| Compound | Space group | System | Functional | Result |
|---|---|---|---|---|
| Fe4Co3Ni | I4/mmm | +1.2% biaxial strain in the (100) plane | PBE | density of states within about 0.2 eV of the Fermi level 1.050 states/eV per atom; spin polarisation near the Fermi level -70.03 %; largest spin moment on one atom 2.812 μB; energy relative to the unstrained cell 3.434 meV/atom; mean in-plane stress, positive in tension 3.870 GPa |
| FeCoNi | Imm2, No. 44 | ε_[010] = -1%, uniaxial | PBEsol | density of states within about 0.2 eV of the Fermi level 1.135 states/eV per atom; mean Fermi velocity 2.442 10⁵ m/s; spin polarisation near the Fermi level -67.75 %; largest spin moment on one atom 2.516 μB; energy relative to the unstrained cell 0.514 meV/atom; uniaxial stress, positive in tension -1.544 GPa |